- wurtzite CdS (P6₃mc) containing 1.2×10²¹ cm⁻³ of Br on the S site (6.25% substitution), periodic dopant array, charge state q = 0, cell fixed to the undoped r2SCAN+rVV10 lattice, no SOC: r²SCAN (remark: the same calculation in HSE06 missed its lab check) calculated shift in band-gap energy when the undoped host is given as many electrons, balanced by a uniform positive background charge -0.037 eV, optical bandgap increase of the undoped host with as many excess electrons in a homogeneous neutralizing background 1.548 eV, m*e,opt of the undoped host at matched carrier density with jellium compensation 0.507 m₀, Drude plasma frequency of the pristine host with the same electron concentration and a uniform compensating background 1.84 eV
- heavily doped AlP (F-43m) with 3.12% substitution of P by S ([S] = 7.6×10²⁰ cm⁻³), periodic dopants in charge state q = 0, undoped lattice parameters from r2SCAN, w/o SOC: HSE06 on r²SCAN geometries (remark: this method missed its lab check) calculated shift in band-gap energy when the undoped host is given as many electrons, balanced by a uniform positive background charge -0.039 eV, m*e,opt of the undoped host at matched carrier density with jellium compensation 0.403 m₀, Drude plasma frequency of the pristine host with the same electron concentration and a uniform compensating background 1.61 eV